Computed values

Task: estimate the HSE06 hybrid DFT result for the (101) surface of Hf5SnSb2 [I4/mcm] (12.5 Å film).
Answer: calculated energy band gap 0.00 eV

Task: estimate the r2SCAN meta-GGA result for Au1 Bi1 [Fm3̄m].
Answer: calculated energy band gap 0.00 eV

Q: What does HSE06@PBE give for ordered Ge₀.₅Sn₀.₅O₂ [P2₁/c]?
A: The calculated energy band gap is 2.93 eV.

Q: What does rev-vdW-DF2 give for Nb2 S8 Ta1 W1 [Pmm2]?
A: The calculated energy band gap is 0.00 eV.

Task: estimate the r2SCAN meta-GGA result for the Au1 Ge2 Zr2 (100) surface [P4/mbm] (10.2 Å thick film).
Answer: calculated energy band gap 0.00 eV

Q: What does r2SCAN+rVV10 give for the Cr1 O4 Sn1 (100) surface [I4̄m2] (3.8 Å thick film)?
A: The calculated energy band gap is 0.53 eV.

Q: What does r2SCAN meta-GGA give for a slab cut parallel to the (110) plane of La4 Mg3 Sc1 (ca. 11 Å thick)?
A: The calculated energy band gap is 0.00 eV.

Task: estimate the r2SCAN-L result for Ag2 Ba1 S2 Si1 Te2 [C2].
Answer: calculated energy band gap 1.02 eV